Relaxed structures from a DFT study of these cases:
- a 2-atom Sb cluster on 4H-SiC(0001), with one H on each top Si atom
- a single Sb adatom on 4H-SiC(0001), with one H on each top Si atom
- a 3-atom Sb cluster on 4H-SiC(0001), with one H on each top Si atom
- a 4-atom Sb cluster on 4H-SiC(0001), with one H on each top Si atom
- a 5-atom Sb cluster on 4H-SiC(0001), with one H on each top Si atom
- a 6-atom Sb cluster on 4H-SiC(0001), with one H on each top Si atom

They can include metastable forms and reference structures, such as a clean host or a free molecule. Learned potentials proposed many of the starting structures, and made any amorphous part.

A slab (C48H24Sb5Si48, net moment 1 μB), relaxed in PBEsol with the first 36 atoms held:
125
Lattice="10.6518 0 0 -5.3259 9.2248 0 0 0 29.3" pbc="T T F"
H 0 0 2
H 5.326 0 2
H 2.663 1.537 2
H 7.989 1.537 2
H 0 3.075 2
H 5.326 3.075 2
H -2.663 4.612 2
H 2.663 4.612 2
H 0 6.15 2
H 5.326 6.15 2
H -2.663 7.687 2
H 2.663 7.687 2
C 0 0 3.098
C 5.326 0 3.098
C 2.663 1.537 3.098
C 7.989 1.537 3.098
C 0 3.075 3.098
C 5.326 3.075 3.098
C -2.663 4.612 3.098
C 2.663 4.612 3.098
C 0 6.15 3.098
C 5.326 6.15 3.098
C -2.663 7.687 3.098
C 2.663 7.687 3.098
Si 3.551 0 3.729
Si 8.876 0 3.729
Si 0.888 1.537 3.729
Si 6.214 1.537 3.729
Si -1.775 3.075 3.729
Si 3.551 3.075 3.729
Si 0.888 4.612 3.729
Si 6.214 4.612 3.729
Si -1.775 6.15 3.729
Si 3.551 6.15 3.729
Si -4.438 7.687 3.729
Si 0.888 7.687 3.729
C 3.551 0 5.617
C 8.877 0 5.617
C 0.888 1.537 5.617
C 6.214 1.537 5.617
C -1.775 3.075 5.617
C 3.551 3.075 5.617
C 0.888 4.612 5.617
C 6.214 4.612 5.617
C -1.775 6.15 5.617
C 3.551 6.15 5.617
C -4.438 7.687 5.617
C 0.888 7.687 5.617
Si 0 0 6.247
Si 5.326 0 6.247
Si 2.663 1.537 6.247
Si 7.989 1.538 6.247
Si 0 3.075 6.247
Si 5.326 3.075 6.247
Si -2.663 4.612 6.247
Si 2.663 4.612 6.247
Si 0 6.15 6.247
Si 5.326 6.15 6.247
Si -2.663 7.687 6.247
Si 2.663 7.687 6.247
C 0 0 8.132
C 5.326 0 8.132
C 2.663 1.537 8.131
C 7.989 1.538 8.132
C 0.001 3.075 8.132
C 5.326 3.075 8.132
C -2.663 4.612 8.132
C 2.663 4.612 8.132
C 0 6.149 8.132
C 5.326 6.15 8.132
C -2.663 7.687 8.132
C 2.663 7.687 8.131
Si 1.776 0 8.767
Si 7.101 0 8.767
Si -0.887 1.537 8.767
Si 4.438 1.537 8.767
Si 1.776 3.075 8.767
Si 7.102 3.075 8.768
Si -0.888 4.612 8.766
Si 4.438 4.612 8.767
Si -3.55 6.149 8.767
Si 1.776 6.15 8.766
Si -0.888 7.687 8.767
Si 4.438 7.687 8.767
C 1.775 0.001 10.659
C 7.102 -0.001 10.659
C -0.887 1.537 10.659
C 4.438 1.537 10.659
C 1.776 3.075 10.661
C 7.102 3.076 10.662
C -0.888 4.611 10.659
C 4.438 4.612 10.66
C 1.776 6.15 10.659
C 7.101 6.149 10.659
C -0.888 7.687 10.66
C 4.438 7.687 10.661
Si 0.001 0 11.277
Si 5.326 0 11.278
Si 2.664 1.537 11.278
Si 7.99 1.536 11.274
Si 0 3.074 11.277
Si 5.325 3.075 11.275
Si -2.662 4.614 11.28
Si 2.663 4.612 11.277
Si 0.001 6.148 11.274
Si 5.326 6.149 11.277
Si -2.664 7.687 11.276
Si 2.663 7.687 11.277
H 0 0.001 12.781
H 5.327 0.002 12.784
H 2.667 1.535 12.783
H 7.988 1.535 12.781
H -0.002 3.074 12.78
H 5.325 3.07 12.782
H -2.655 4.625 12.784
H 2.663 4.615 12.781
H -0.003 6.149 12.781
H 5.325 6.148 12.78
H -2.66 7.685 12.783
H 2.66 7.688 12.783
Sb 6.334 1.6 15.447
Sb -1.068 7.323 15.421
Sb 1.586 8.084 16.029
Sb 3.7 0.761 16.189
Sb 5.884 0.626 18.042

A slab (C48H24Sb5Si48, net moment 1 μB), relaxed in rev-vdW-DF2 with the first 36 atoms held:
125
Lattice="10.6518 0 0 -5.3259 9.2248 0 0 0 29.3" pbc="T T F"
H 0 0 2
H 5.326 0 2
H 2.663 1.537 2
H 7.989 1.537 2
H 0 3.075 2
H 5.326 3.075 2
H -2.663 4.612 2
H 2.663 4.612 2
H 0 6.15 2
H 5.326 6.15 2
H -2.663 7.687 2
H 2.663 7.687 2
C 0 0 3.098
C 5.326 0 3.098
C 2.663 1.537 3.098
C 7.989 1.537 3.098
C 0 3.075 3.098
C 5.326 3.075 3.098
C -2.663 4.612 3.098
C 2.663 4.612 3.098
C 0 6.15 3.098
C 5.326 6.15 3.098
C -2.663 7.687 3.098
C 2.663 7.687 3.098
Si 3.551 0 3.729
Si 8.876 0 3.729
Si 0.888 1.537 3.729
Si 6.214 1.537 3.729
Si -1.775 3.075 3.729
Si 3.551 3.075 3.729
Si 0.888 4.612 3.729
Si 6.214 4.612 3.729
Si -1.775 6.15 3.729
Si 3.551 6.15 3.729
Si -4.438 7.687 3.729
Si 0.888 7.687 3.729
C 3.551 0 5.624
C 8.877 0 5.624
C 0.888 1.537 5.624
C 6.214 1.537 5.624
C -1.775 3.075 5.624
C 3.551 3.075 5.624
C 0.888 4.612 5.624
C 6.214 4.612 5.624
C -1.775 6.15 5.624
C 3.551 6.15 5.624
C -4.438 7.687 5.624
C 0.888 7.687 5.624
Si 0 0 6.259
Si 5.326 0 6.26
Si 2.663 1.538 6.259
Si 7.989 1.538 6.259
Si 0.001 3.075 6.259
Si 5.326 3.075 6.259
Si -2.663 4.612 6.259
Si 2.663 4.612 6.259
Si 0 6.15 6.26
Si 5.326 6.15 6.259
Si -2.663 7.687 6.26
Si 2.663 7.687 6.259
C 0.001 0 8.149
C 2.663 1.538 8.15
C 7.989 1.537 8.15
C 0.001 3.075 8.149
C 5.326 3.075 8.15
C -2.663 4.612 8.149
C 2.663 4.612 8.149
C 5.326 6.15 8.149
C 2.664 7.687 8.149
C 5.326 -0.001 8.15
C 0 6.15 8.15
C -2.663 7.687 8.15
Si 1.776 0 8.789
Si 7.102 0 8.789
Si -0.886 1.537 8.788
Si 4.438 1.537 8.789
Si 1.776 3.075 8.79
Si 7.102 3.075 8.789
Si -0.887 4.612 8.79
Si 4.438 4.613 8.789
Si -3.551 6.149 8.79
Si 1.776 6.15 8.789
Si -0.888 7.687 8.791
Si 4.439 7.687 8.79
C 1.775 0.001 10.688
C 7.102 -0.001 10.688
C -0.885 1.537 10.686
C 4.438 1.538 10.688
C 1.776 3.075 10.691
C 7.101 3.074 10.69
C -0.888 4.611 10.689
C 4.438 4.613 10.688
C 1.776 6.15 10.688
C 7.1 6.149 10.688
C -0.888 7.687 10.692
C 4.439 7.688 10.691
Si 0.001 0 11.313
Si 5.327 0 11.314
Si 2.664 1.537 11.314
Si 7.992 1.536 11.307
Si 0 3.074 11.314
Si 5.325 3.076 11.309
Si -2.663 4.612 11.314
Si 2.663 4.613 11.314
Si 0.002 6.148 11.312
Si 5.326 6.149 11.314
Si -2.665 7.687 11.312
Si 2.663 7.687 11.313
H 0.001 0.003 12.815
H 5.328 0.004 12.813
H 2.666 1.534 12.816
H 8.001 1.534 12.807
H -0.003 3.073 12.815
H 5.319 3.08 12.809
H -2.663 4.612 12.815
H 2.665 4.615 12.815
H 0.007 6.143 12.813
H 5.326 6.147 12.815
H -2.672 7.69 12.812
H 2.66 7.687 12.815
Sb 6.463 1.802 15.514
Sb -1.023 7.505 15.54
Sb 1.677 8.251 16.102
Sb 3.783 1.001 16.237
Sb 5.976 0.832 18.126

A slab (C48H24Sb6Si48), relaxed in r2SCAN+rVV10 with the first 36 atoms held:
126
Lattice="10.6518 0 0 -5.3259 9.2248 0 0 0 29.3" pbc="T T F"
H 0 0 2
H 5.326 0 2
H 2.663 1.537 2
H 7.989 1.537 2
H 0 3.075 2
H 5.326 3.075 2
H -2.663 4.612 2
H 2.663 4.612 2
H 0 6.15 2
H 5.326 6.15 2
H -2.663 7.687 2
H 2.663 7.687 2
C 0 0 3.098
C 5.326 0 3.098
C 2.663 1.537 3.098
C 7.989 1.537 3.098
C 0 3.075 3.098
C 5.326 3.075 3.098
C -2.663 4.612 3.098
C 2.663 4.612 3.098
C 0 6.15 3.098
C 5.326 6.15 3.098
C -2.663 7.687 3.098
C 2.663 7.687 3.098
Si 3.551 0 3.729
Si 8.876 0 3.729
Si 0.888 1.537 3.729
Si 6.214 1.537 3.729
Si -1.775 3.075 3.729
Si 3.551 3.075 3.729
Si 0.888 4.612 3.729
Si 6.214 4.612 3.729
Si -1.775 6.15 3.729
Si 3.551 6.15 3.729
Si -4.438 7.687 3.729
Si 0.888 7.687 3.729
C 3.551 -0.001 5.617
C 8.877 0 5.617
C 0.888 1.537 5.617
C 6.214 1.537 5.617
C -1.775 3.075 5.617
C 3.551 3.074 5.617
C 0.888 4.612 5.617
C 6.213 4.612 5.617
C -1.776 6.149 5.617
C 3.551 6.149 5.617
C -4.438 7.687 5.617
C 0.888 7.687 5.617
Si 2.663 1.536 6.245
Si 7.988 1.536 6.245
Si 0 3.073 6.245
Si 5.326 3.074 6.245
Si 2.663 4.611 6.245
Si 7.988 4.611 6.245
Si 0 6.148 6.244
Si 5.325 6.149 6.245
Si -2.664 7.686 6.245
Si 2.663 7.686 6.245
Si 0 9.224 6.245
Si 5.325 9.223 6.245
C 2.663 1.536 8.129
C 7.988 1.536 8.129
C -0.001 3.072 8.128
C 5.325 3.073 8.129
C 2.663 4.611 8.128
C 7.988 4.61 8.128
C 0 6.147 8.127
C 5.325 6.148 8.129
C -2.664 7.685 8.128
C 2.663 7.685 8.128
C -0.001 9.223 8.128
C 5.325 9.223 8.129
Si 4.437 1.535 8.764
Si 9.763 1.534 8.764
Si 1.774 3.073 8.762
Si 7.1 3.072 8.764
Si -0.889 4.61 8.761
Si 4.437 4.61 8.764
Si 1.774 6.148 8.762
Si 7.1 6.147 8.763
Si -0.888 7.684 8.76
Si 4.437 7.685 8.765
Si -3.552 9.223 8.762
Si 1.775 9.222 8.762
C 1.774 0 10.655
C 4.438 1.535 10.658
C 9.763 1.535 10.657
C 1.774 3.074 10.654
C 7.101 3.073 10.657
C -0.889 4.611 10.652
C 4.438 4.611 10.656
C 1.775 6.149 10.652
C 7.1 6.148 10.656
C -0.888 7.683 10.651
C 4.438 7.686 10.659
C 1.776 9.223 10.654
Si 0.001 -0.001 11.274
Si 2.662 1.539 11.272
Si 7.988 1.536 11.273
Si -0.001 3.075 11.268
Si 5.325 3.075 11.272
Si -2.662 4.611 11.273
Si 2.662 4.613 11.271
Si 0 6.146 11.271
Si 5.326 6.148 11.275
Si -2.662 7.688 11.264
Si 2.661 7.685 11.273
Si 0.001 9.219 11.266
H 0.006 0.001 12.767
H 2.659 1.542 12.765
H 7.984 1.534 12.765
H -0.004 3.078 12.76
H 5.324 3.079 12.764
H -2.66 4.612 12.764
H 2.659 4.615 12.761
H 0.001 6.141 12.761
H 5.328 6.146 12.767
H -2.658 7.694 12.76
H 2.656 7.685 12.765
H 0.004 9.205 12.757
Sb 4.621 1.176 15.466
Sb -2.181 6.897 15.561
Sb 1.34 3.068 15.65
Sb 0.255 7.676 16.232
Sb 3.764 3.865 16.371
Sb 2.284 0.366 16.488

A slab (C48H24Sb6Si48), relaxed in r2SCAN+rVV10 with the first 36 atoms held:
126
Lattice="10.6518 0 0 -5.3259 9.2248 0 0 0 29.3" pbc="T T F"
H 0 0 2
H 5.326 0 2
H 2.663 1.537 2
H 7.989 1.537 2
H 0 3.075 2
H 5.326 3.075 2
H -2.663 4.612 2
H 2.663 4.612 2
H 0 6.15 2
H 5.326 6.15 2
H -2.663 7.687 2
H 2.663 7.687 2
C 0 0 3.098
C 5.326 0 3.098
C 2.663 1.537 3.098
C 7.989 1.537 3.098
C 0 3.075 3.098
C 5.326 3.075 3.098
C -2.663 4.612 3.098
C 2.663 4.612 3.098
C 0 6.15 3.098
C 5.326 6.15 3.098
C -2.663 7.687 3.098
C 2.663 7.687 3.098
Si 3.551 0 3.729
Si 8.876 0 3.729
Si 0.888 1.537 3.729
Si 6.214 1.537 3.729
Si -1.775 3.075 3.729
Si 3.551 3.075 3.729
Si 0.888 4.612 3.729
Si 6.214 4.612 3.729
Si -1.775 6.15 3.729
Si 3.551 6.15 3.729
Si -4.438 7.687 3.729
Si 0.888 7.687 3.729
C 3.551 0 5.617
C 8.877 0 5.617
C 0.888 1.537 5.617
C 6.214 1.537 5.617
C -1.775 3.075 5.617
C 3.551 3.075 5.617
C 0.888 4.612 5.617
C 6.214 4.612 5.617
C -1.775 6.15 5.616
C 3.551 6.149 5.617
C -4.438 7.687 5.617
C 0.888 7.687 5.617
Si 0 0 6.245
Si 5.326 0 6.245
Si 2.663 1.537 6.246
Si 7.989 1.537 6.246
Si 0 3.075 6.245
Si 5.326 3.075 6.246
Si -2.663 4.612 6.245
Si 2.663 4.612 6.245
Si 0 6.15 6.245
Si 5.326 6.149 6.245
Si -2.663 7.687 6.245
Si 2.663 7.687 6.245
C 0 0 8.129
C 5.326 0 8.129
C 2.663 1.537 8.129
C 7.989 1.537 8.129
C 0 3.074 8.129
C 5.326 3.075 8.129
C -2.663 4.612 8.129
C 2.663 4.611 8.129
C 5.326 6.149 8.128
C 0 6.15 8.128
C -2.663 7.687 8.128
C 2.663 7.687 8.128
Si 1.775 -0.001 8.764
Si 7.101 0 8.763
Si -0.887 1.537 8.764
Si 4.438 1.537 8.764
Si 1.775 3.074 8.765
Si 7.101 3.075 8.764
Si -0.886 4.612 8.762
Si 4.438 4.612 8.764
Si 1.775 6.149 8.761
Si -3.551 6.15 8.762
Si -0.888 7.687 8.764
Si 4.439 7.687 8.763
C 7.101 -0.001 10.655
C -0.887 1.537 10.657
C 4.439 1.537 10.656
C 1.775 3.075 10.658
C 7.102 3.076 10.658
C -0.885 4.612 10.654
C 4.438 4.612 10.656
C 1.774 6.149 10.651
C -3.551 6.152 10.653
C -0.887 7.687 10.658
C 4.439 7.686 10.655
C -3.551 9.224 10.655
Si 5.327 0 11.274
Si 2.662 1.535 11.271
Si 7.989 1.536 11.272
Si -0.001 3.074 11.275
Si 5.326 3.075 11.272
Si -2.661 4.617 11.265
Si 2.662 4.614 11.273
Si 0.001 6.15 11.272
Si 5.326 6.149 11.274
Si -2.663 7.687 11.273
Si 2.663 7.685 11.266
Si -5.326 9.224 11.275
H 5.33 0.004 12.767
H 2.662 1.53 12.762
H 7.986 1.531 12.764
H -0.005 3.075 12.768
H 5.325 3.072 12.765
H -2.654 4.63 12.754
H 2.659 4.621 12.764
H 0.005 6.148 12.764
H 5.329 6.147 12.767
H -2.666 7.686 12.764
H 2.661 7.679 12.757
H -5.325 9.223 12.766
Sb 7.244 3.222 15.382
Sb 3.496 2.884 15.555
Sb 2.723 8.771 15.607
Sb 9.554 1.63 16.319
Sb 5.025 4.946 16.29
Sb 5.793 1.254 16.488

A slab (C48H24Sb6Si48), relaxed in r2SCAN+rVV10 with the first 36 atoms held:
126
Lattice="10.6518 0 0 -5.3259 9.2248 0 0 0 29.3" pbc="T T F"
H 0 0 2
H 5.326 0 2
H 2.663 1.537 2
H 7.989 1.537 2
H 0 3.075 2
H 5.326 3.075 2
H -2.663 4.612 2
H 2.663 4.612 2
H 0 6.15 2
H 5.326 6.15 2
H -2.663 7.687 2
H 2.663 7.687 2
C 0 0 3.098
C 5.326 0 3.098
C 2.663 1.537 3.098
C 7.989 1.537 3.098
C 0 3.075 3.098
C 5.326 3.075 3.098
C -2.663 4.612 3.098
C 2.663 4.612 3.098
C 0 6.15 3.098
C 5.326 6.15 3.098
C -2.663 7.687 3.098
C 2.663 7.687 3.098
Si 3.551 0 3.729
Si 8.876 0 3.729
Si 0.888 1.537 3.729
Si 6.214 1.537 3.729
Si -1.775 3.075 3.729
Si 3.551 3.075 3.729
Si 0.888 4.612 3.729
Si 6.214 4.612 3.729
Si -1.775 6.15 3.729
Si 3.551 6.15 3.729
Si -4.438 7.687 3.729
Si 0.888 7.687 3.729
C 3.551 0 5.617
C 8.877 0 5.617
C 0.888 1.537 5.617
C 6.214 1.537 5.617
C -1.775 3.075 5.616
C 3.551 3.075 5.617
C 0.888 4.612 5.617
C 6.214 4.612 5.617
C -1.775 6.15 5.617
C 3.551 6.15 5.617
C -4.438 7.687 5.617
C 0.888 7.687 5.617
Si 0 0 6.245
Si 5.326 0 6.246
Si 2.663 1.537 6.245
Si 7.989 1.538 6.245
Si 0 3.075 6.244
Si 5.326 3.075 6.246
Si -2.663 4.612 6.245
Si 2.663 4.612 6.245
Si 0.001 6.15 6.245
Si 5.326 6.15 6.246
Si -2.663 7.687 6.245
Si 2.663 7.687 6.245
C 0 0 8.128
C 5.326 -0.001 8.129
C 2.663 1.537 8.129
C 7.989 1.538 8.128
C 0 3.074 8.127
C 5.326 3.075 8.13
C -2.663 4.613 8.128
C 2.663 4.613 8.129
C 5.326 6.15 8.13
C 0.001 6.15 8.128
C -2.663 7.687 8.129
C 2.664 7.687 8.129
Si 1.775 -0.001 8.764
Si 7.102 0 8.762
Si -0.888 1.537 8.762
Si 4.439 1.537 8.764
Si 1.775 3.075 8.762
Si 7.102 3.075 8.763
Si -0.887 4.612 8.76
Si 4.438 4.612 8.764
Si 1.776 6.15 8.765
Si -3.55 6.15 8.764
Si -0.888 7.686 8.763
Si 4.439 7.688 8.764
C -0.886 4.613 10.649
C 1.775 -0.001 10.655
C 7.103 0 10.653
C 4.439 1.536 10.658
C 9.763 1.537 10.653
C 1.775 3.076 10.653
C 7.102 3.075 10.655
C 4.438 4.613 10.657
C 1.776 6.15 10.659
C -3.55 6.15 10.657
C -0.888 7.685 10.656
C 4.439 7.688 10.657
Si 0 0.002 11.275
Si 2.661 1.538 11.269
Si 7.989 1.538 11.272
Si -0.002 3.075 11.266
Si 5.327 3.076 11.271
Si -2.659 4.612 11.268
Si 2.663 4.61 11.274
Si 0 6.147 11.273
Si 5.326 6.151 11.272
Si -2.663 7.688 11.275
Si 2.664 7.688 11.274
Si 0.003 9.221 11.267
H 0 0.005 12.766
H 2.652 1.544 12.76
H 7.986 1.537 12.765
H -0.009 3.078 12.757
H 5.326 3.079 12.766
H -2.648 4.612 12.759
H 2.664 4.601 12.768
H -0.005 6.139 12.765
H 5.326 6.155 12.763
H -2.666 7.692 12.769
H 2.663 7.693 12.766
H 0.013 9.209 12.757
Sb 4.421 1.513 15.315
Sb 6.489 4.656 15.497
Sb 1.064 3.209 15.678
Sb 7.194 2.157 16.115
Sb 1.747 0.694 16.252
Sb 3.832 3.846 16.506

A slab (C48H24Sb6Si48), relaxed in r2SCAN+rVV10 with the first 36 atoms held:
126
Lattice="10.6518 0 0 -5.3259 9.2248 0 0 0 29.3" pbc="T T F"
H 0 0 2
H 5.326 0 2
H 2.663 1.537 2
H 7.989 1.537 2
H 0 3.075 2
H 5.326 3.075 2
H -2.663 4.612 2
H 2.663 4.612 2
H 0 6.15 2
H 5.326 6.15 2
H -2.663 7.687 2
H 2.663 7.687 2
C 0 0 3.098
C 5.326 0 3.098
C 2.663 1.537 3.098
C 7.989 1.537 3.098
C 0 3.075 3.098
C 5.326 3.075 3.098
C -2.663 4.612 3.098
C 2.663 4.612 3.098
C 0 6.15 3.098
C 5.326 6.15 3.098
C -2.663 7.687 3.098
C 2.663 7.687 3.098
Si 3.551 0 3.729
Si 8.876 0 3.729
Si 0.888 1.537 3.729
Si 6.214 1.537 3.729
Si -1.775 3.075 3.729
Si 3.551 3.075 3.729
Si 0.888 4.612 3.729
Si 6.214 4.612 3.729
Si -1.775 6.15 3.729
Si 3.551 6.15 3.729
Si -4.438 7.687 3.729
Si 0.888 7.687 3.729
C 3.551 0 5.617
C 8.876 0 5.617
C 0.888 1.538 5.617
C 6.214 1.537 5.616
C -1.775 3.075 5.616
C 3.552 3.075 5.617
C 0.888 4.612 5.617
C 6.214 4.612 5.617
C 3.551 6.15 5.617
C -1.775 6.15 5.616
C -4.438 7.688 5.617
C 0.888 7.687 5.617
Si 0 0 6.245
Si 5.326 0 6.245
Si 2.663 1.538 6.245
Si 7.989 1.538 6.245
Si 0 3.075 6.245
Si 5.327 3.075 6.245
Si -2.662 4.612 6.245
Si 2.663 4.612 6.245
Si 0 6.149 6.245
Si 5.327 6.15 6.245
Si -2.662 7.687 6.245
Si 2.663 7.687 6.245
C 0 0 8.128
C 5.326 0 8.129
C 2.664 1.538 8.129
C 7.989 1.537 8.129
C 0.001 3.075 8.129
C 5.326 3.075 8.128
C -2.663 4.612 8.128
C 2.664 4.612 8.128
C 0.001 6.15 8.129
C 5.327 6.15 8.128
C -2.663 7.688 8.128
C 2.663 7.687 8.129
Si 1.776 0 8.762
Si 7.101 0 8.763
Si -0.888 1.538 8.762
Si 4.439 1.538 8.764
Si 1.776 3.075 8.763
Si 7.101 3.075 8.762
Si -0.888 4.612 8.763
Si 4.439 4.612 8.762
Si -3.55 6.15 8.762
Si 1.776 6.149 8.762
Si -0.888 7.687 8.763
Si 4.439 7.687 8.762
C 1.776 0 10.655
C 7.1 -0.001 10.655
C -0.888 1.538 10.654
C 4.438 1.537 10.656
C 1.776 3.075 10.654
C 7.101 3.075 10.653
C -0.887 4.612 10.656
C 4.438 4.611 10.653
C -3.55 6.15 10.653
C 1.776 6.149 10.654
C -0.888 7.686 10.654
C 4.439 7.687 10.655
Si 0 0 11.268
Si 2.662 1.537 11.273
Si 7.988 1.539 11.27
Si 0.001 3.075 11.271
Si 5.326 3.075 11.272
Si -2.664 4.612 11.271
Si 2.664 4.612 11.271
Si 5.327 6.147 11.27
Si 0.001 6.15 11.272
Si -2.663 7.687 11.271
Si 2.663 7.687 11.268
Si -0.001 9.224 11.273
H 0 0.001 12.762
H 2.659 1.536 12.764
H 7.984 1.545 12.758
H 0.002 3.075 12.762
H 5.329 3.076 12.762
H 2.663 4.611 12.762
H 7.987 4.611 12.761
H 5.331 6.142 12.758
H 0.004 6.153 12.763
H -2.661 7.686 12.761
H 2.662 7.687 12.762
H -0.001 9.222 12.763
Sb 9.838 1.204 15.606
Sb 3.495 6.49 15.608
Sb 5.963 7.919 15.609
Sb 2.044 9 15.605
Sb 8.604 0.487 18.086
Sb 4.725 7.211 18.089

A slab (C48H24Sb6Si48), relaxed in r2SCAN+rVV10 with the first 36 atoms held:
126
Lattice="10.6518 0 0 -5.3259 9.2248 0 0 0 29.3" pbc="T T F"
H 0 0 2
H 5.326 0 2
H 2.663 1.537 2
H 7.989 1.537 2
H 0 3.075 2
H 5.326 3.075 2
H -2.663 4.612 2
H 2.663 4.612 2
H 0 6.15 2
H 5.326 6.15 2
H -2.663 7.687 2
H 2.663 7.687 2
C 0 0 3.098
C 5.326 0 3.098
C 2.663 1.537 3.098
C 7.989 1.537 3.098
C 0 3.075 3.098
C 5.326 3.075 3.098
C -2.663 4.612 3.098
C 2.663 4.612 3.098
C 0 6.15 3.098
C 5.326 6.15 3.098
C -2.663 7.687 3.098
C 2.663 7.687 3.098
Si 3.551 0 3.729
Si 8.876 0 3.729
Si 0.888 1.537 3.729
Si 6.214 1.537 3.729
Si -1.775 3.075 3.729
Si 3.551 3.075 3.729
Si 0.888 4.612 3.729
Si 6.214 4.612 3.729
Si -1.775 6.15 3.729
Si 3.551 6.15 3.729
Si -4.438 7.687 3.729
Si 0.888 7.687 3.729
C 3.551 -0.001 5.617
C 8.876 -0.001 5.617
C 0.887 1.537 5.616
C 6.214 1.537 5.617
C -1.775 3.074 5.617
C 3.551 3.074 5.616
C 0.888 4.612 5.617
C 6.214 4.612 5.617
C -1.775 6.149 5.617
C 3.551 6.149 5.617
C -4.438 7.686 5.617
C 0.888 7.686 5.617
Si 2.662 1.536 6.244
Si 7.988 1.536 6.245
Si 0 3.074 6.245
Si 5.326 3.074 6.245
Si 2.663 4.611 6.244
Si 7.988 4.611 6.245
Si 0 6.148 6.245
Si 5.326 6.148 6.245
Si -2.663 7.686 6.245
Si 2.663 7.686 6.245
Si -0.001 9.223 6.245
Si 5.326 9.223 6.244
C 2.662 1.535 8.127
C 7.988 1.535 8.128
C -0.001 3.073 8.128
C 5.325 3.073 8.128
C 2.662 4.61 8.127
C 7.988 4.61 8.129
C -0.001 6.148 8.128
C 5.325 6.147 8.128
C -2.664 7.684 8.129
C 2.662 7.685 8.128
C -0.001 9.222 8.128
C 5.325 9.222 8.128
Si 4.437 1.534 8.761
Si 9.763 1.535 8.761
Si 1.775 3.072 8.762
Si 7.1 3.072 8.763
Si -0.889 4.61 8.764
Si 4.437 4.61 8.762
Si 1.774 6.146 8.762
Si 7.1 6.147 8.764
Si -0.889 7.684 8.763
Si 4.437 7.684 8.762
Si -3.551 9.221 8.762
Si 1.774 9.221 8.762
C 4.437 1.535 10.652
C 9.763 1.536 10.652
C 1.775 3.072 10.654
C 7.101 3.072 10.656
C -0.889 4.61 10.656
C 4.438 4.611 10.654
C 1.774 6.146 10.652
C 7.1 6.147 10.656
C -0.888 7.685 10.656
C 4.438 7.685 10.655
C -3.551 9.222 10.654
C 1.774 9.222 10.654
Si 0 0 11.266
Si 5.325 0 11.267
Si 2.663 1.536 11.269
Si 7.989 1.534 11.271
Si 0 3.073 11.268
Si 5.324 3.073 11.267
Si 2.662 4.611 11.271
Si 7.988 4.61 11.275
Si 0.001 6.148 11.274
Si 5.325 6.149 11.274
Si -2.663 7.685 11.272
Si 2.662 7.683 11.27
H 0.001 0.007 12.759
H 5.324 0.009 12.76
H 2.665 1.535 12.76
H 7.991 1.528 12.763
H 0.003 3.068 12.759
H 5.32 3.068 12.758
H 2.662 4.61 12.762
H 7.987 4.609 12.766
H 0.003 6.148 12.764
H 5.324 6.148 12.765
H -2.664 7.688 12.763
H 2.662 7.677 12.759
Sb 1.257 8.922 15.642
Sb 6.508 2.6 15.687
Sb -1.294 2.68 15.695
Sb 4.107 9.002 15.652
Sb 2.674 8.926 18.128
Sb 7.929 2.59 18.172
